Simulation summary

crystal	space group	system	method	remark	result
γ2′-AuCd	-	r2SCAN-relaxed structure, b < a < c	DFT-HSE06	-	ballistic-limit conductance per cross-sectional area, current crossing the (111) plane 0.784 ×10¹⁵ S/m²
amorphous Si2N2O	-	reaction Si-N + HF → Si-F + H-N of one molecule with one Si-N bond, at one 1.75 Å bond picked as typical, with the attacked Si bonded to 1 O and 3 N, and the leaving N to 3 Si at angles of 87° and 134° to the bond	r2SCAN on r2SCAN+rVV10 geometries	not checked against measurements; a learned potential made the glass	energy of the pre-reaction complex relative to the gas-phase molecule and the bare glass -0.42 eV
Si-terminated bare CoSi₂(111) surface (outermost trilayer Si-Co-Si)	-	C atom (in C2H6N; bonded to 3 H and N; one of 2 alike) of reacted Ta(NMe2)5 (split into C8H24N4Ta (on Co and Si) and C2H6N (on Si)), surface coverage 0.91 nm⁻²	r2SCAN+rVV10	other products may be lower	minimum C–H bond length 1.09 angstrom; largest bond length d(C–H) 1.10 angstrom; d_C-N 1.45 angstrom; Δz above the uppermost heavy atom of the adsorbate-free surface 2.5 angstrom
the reaction BH2OC(CH3)(CHC(CH3)(O))* → acac* + BH2* on Co(0001)	-	acac: acetylacetonate	RPBE//rev-vdW-DF2	not checked against measurements	reaction energy relative to isolated adsorbed species, without coadsorbate interactions 0.19 eV
amorphous Si3N4 with 4.3 NH2 and 4.3 NH per nm²	-	reaction [C7H5O2]* + HfCl4 → Cl* + [C7H5O2]HfCl3 at a full inhibitor layer of benzoic acid (bound by PhCOOH + NH2* → C7H5O2* + NH3; 4.3 per nm²), less one molecule per cell,, 1.16 nm² cell, gas at 10 Pa	transition-state theory on rev-vdW-DF2//r2SCAN+rVV10	not checked against measurements; its edge-sharing tetrahedra may be unusually reactive; one patch of a glass that a learned potential made; the slab has a lower form; with estimated vibrations	log10(k/s⁻¹) from the adsorbed state at 250 °C -7.1
O vacancy near the amorphous HfO₂/amorphous InGaZnO₄ interface	-	5.2 Å from interface 2 in a-InGaZnO₄, coordinated by 1 Ga and 2 In, E_F at the a-InGaZnO₄ VBM, chemical potential referenced to O₂ molecules	HISS	one site in one model; includes a wider rearrangement of the stack; not converged with the cell's size; a lower structure may be missing; not checked against measurements	formation energy, charge state +2 -2.92 eV
amorphous phase of In-Ga-Zn-O with 1:3:2 cation stoichiometry	-	O atom (bonded to 3 In and 1 Ga at 1.92 to 2.47 Å), quenched sample no. 1, free of defects	r2SCAN with semicore states	such values missed their lab check; a learned potential made the glass	¹⁷O quadrupolar coupling constant C_Q 2.43 MHz
gaseous GeF2Cl⁺	-	singlet, cation of: chlorodifluorogermyl radical	ωB97X-D3(BJ)	-	center–ligand internuclear distance R(Ge–F) 1.660 angstrom; internuclear separation R(Ge–Cl) 2.014 angstrom; Cl–Ge–F valence angle 123 degrees; angle subtended at Ge by two F atoms 114 degrees
diamond cubic elemental silicon	-	Se–Se defect pair (SeSi–SeSi), overall spin moment 0 μB when the defect charge is +2, 1 μB when it is +1	DFT-r2SCAN	such values missed their lab check	emission FWHM at 0 K for electron capture in charge state +2 0.05 eV; free-to-bound emission linewidth at 0 K (hole capture in charge state +1) 0.05 eV
amorphous In-Ga-Zn oxide (In:Ga:Zn = 2:1:1)	-	O atom (bonded to 3 In and 1 Ga; 3.96 Å from the defect) at interstitial H (charge -1; as H on metal; nearest metals Ga at 1.6 Å, In at 2.1 Å, Ga at 2.9 Å, Ga at 3.3 Å and Ga at 3.7 Å)	HSE06 on r2SCAN geometries	such values missed their lab check; a learned potential made the glass; usually not the lowest form at this charge; includes a lasting rearrangement of the glass; the sign means little, as η is near 1	¹⁷O quadrupolar coupling constant C_Q -1.90 MHz
HfNi₂Si₂	I4/mmm	(110) surface orientation, [11̄0] transport direction, no grain boundaries, purely diffuse surface scattering	r2SCAN + a Boltzmann size-effect model	not checked against measurements; its bulk resistivity comes from a calculation that missed its lab check	film resistivity ρ at t = 5 nm, T = 295 K 23.6 μΩ cm; film resistivity ρ at t = 10 nm, T = 295 K 19.6 μΩ cm; film resistivity ρ at t = 20 nm, T = 295 K 17.4 μΩ cm
S substituting for Ni at the (011) twin boundary in MnP-type NiSi	-	1.51 solute atoms per nm²	PBEsol + Landauer transport	the same calculation in r2SCAN missed its lab check on pure metals' clean boundaries; may not be converged	solute contribution to the specific grain boundary resistance 0.32 fΩ m²; RA 2.10 fΩ m²; 1 − T̄ (T̄ = mean electron transmission probability) 54.5 %; Landauer–Büttiker conductance per unit area 0.2595 ×10¹⁵ S/m²
bare monoclinic-phase ZrO₂ (1̄11) substrate	-	surface Zr atom (bonded to 6 O, and to C of the adsorbate; 1.4 Å below the adsorbate-free surface's top heavy atom) beside intact adsorbed Ru(EtCp)2, surface coverage 0.75 nm⁻²	r2SCAN+rVV10	-	minimum Zr–O bond length 2.08 angstrom; largest bond length d(Zr–O) 2.17 angstrom; zirconium–carbon bond distance to the adsorbate 2.80 angstrom
GaAs (space group F-43m) doped with 6.9×10²⁰ cm⁻³ Be occupying 3.12% of the Ga sublattice	-	periodic dopants in the neutral charge state, lattice vectors of the r2SCAN-relaxed undoped host, spin-orbit effects omitted	DFT-r2SCAN	not checked against measurements	conduction band energy at the L point with respect to the CBM in the pristine host 0.409 eV; L-valley energy shift with respect to the CB edge due to doping -0.019 eV
bare Ru(0001) surface	-	HfI4 adsorbed on a full inhibitor layer of acetic acid (bound by AcOH → C2H3O2* + ½ H2; 7.6 per nm²), less one molecule per cell,, supercell area of 1.57 nm²	r2SCAN+rVV10	not checked against measurements	energy of molecular adsorption, with negative values meaning bound -0.46 eV
amorphous phase of In-Ga-Zn-O with 4:2:3 cation stoichiometry	-	Ga atom (bonded to 4 O; 3.24 Å from the defect) at interstitial H (charge +1; as a hydroxyl; nearest metals Zn at 2.5 Å, In at 2.6 Å, In at 2.9 Å, In at 3.1 Å and Ga at 3.2 Å)	HSE06 on r2SCAN geometries	such values missed their lab check; a learned potential made the glass	quadrupole interaction constant C_Q of the ⁷¹Ga nucleus 16.7 MHz
a shorted capacitor of tetragonal (P4mm) BaTiO3 (001) between RuO2-ended SrRuO3(001) electrodes	-	17 cation planes thick, ending in BaO, cubic perovskite SrRuO3 strained to fit the film, abrupt single-domain model, with Sr in place of all the outermost cations at its top interface, polarized toward the top interface	LDA on r2SCAN+rVV10 geometries	the same calculation in HSE06 missed its lab check; sensitive to spin; a band edge may be pinned at the Fermi level	n-type Schottky barrier with polarisation pointing away from the interface 0.74 eV; electron barrier height for polarization directed toward the interface 0.08 eV; p-type SBH (polarization away from the interface) 1.01 eV; p-type SBH (polarization into the interface) 1.67 eV
the gas-phase dissociative electron attachment e⁻ + RuCpCl → RuCl + Cp⁻	-	-	r2SCAN-D4//ωB97X-D3(BJ)	not checked against measurements	thermochemical threshold at 0 K 2.76 eV
HfN	Fm-3m	dissolved W, rich limits set by the pure elements or spontaneous vacancies, ignoring other compounds	optB86b-vdW on r2SCAN geometries	not checked against measurements	equilibrium interstitial diffusion activation energy Q in the Hf-rich limit, measured from its lowest-energy site 9.92 eV; equilibrium interstitial diffusion activation energy Q in the N-rich limit, measured from its lowest-energy site 11.58 eV
gaseous CF3CH2CF3	-	name: 1,1,1,3,3,3-hexafluoropropane	binary-encounter-Bethe (BEB) theory on Hartree-Fock orbitals with an ωB97M-V threshold	its ionization threshold is unsure	maximum total EI cross section 10.1 Å²
Sr in place of Hf paired with a vacancy of O at the 180° domain wall on (010) in polar orthorhombic (Pca21) HfO2	-	with the tetragonal pattern reversed and the polar layers in register, which is locally Pbca, charge 0, defect at (0, 0, 0) and (0.25, -0.25, 0.25) of the non-polar parent's cell, 3-fold O site, one defect per 53 Å² of wall, wall moving with oxygen crossing the cation plane	r2SCAN+rVV10	not checked against measurements	ΔE‡ of the domain-wall step through the defect, easier direction 0.765 eV; harder-direction activation barrier for a domain-wall step across the defect 0.967 eV; overall energy barrier for the domain wall to pass the defect, easier direction 0.946 eV; highest overall energy barrier for domain-wall motion past the defect in the harder direction 1.057 eV; total barrier to moving the same area of domain wall with no defect present 0.826 eV
the gas-phase ion-pair formation e⁻ + GeH3F → GeH2F⁺ + H⁻ + e⁻	-	-	r2SCAN-D4//ωB97X-D3(BJ)	not checked against measurements	thermochemical threshold at 0 K 11.16 eV
bare (101̄0) face of AlN	-	C atom (bonded to 2 C and O, and to N of the surface) of intact adsorbed acetylacetone (enol), surface coverage 1.08 nm⁻²	r2SCAN ΔSCF on r2SCAN+rVV10 geometries	its lab check passed, but had no case like this; at best metastable, as a reacted form is lower	C 1s binding energy (referenced to the vacuum level of the adsorbate-free surface, calibrated to one measured line) 292.86 eV
SiO₂(101) (α-cristobalite, single SiOH: 4.9 nm⁻²)	-	F atom (in C2H5F4W; bonded to W) of the adsorbed product of the step O-WF5* + BEt3 → O-WEtF4* + BEt2F (earlier: WF6 binds at O-H and loses F as HF), surface coverage 0.61 nm⁻²	r2SCAN ΔSCF on r2SCAN+rVV10 geometries	not checked against measurements; the product may have lower forms	initial-state part of BE(F 1s) − BE(1s of W-bonded F in WF₆ gas) -0.47 eV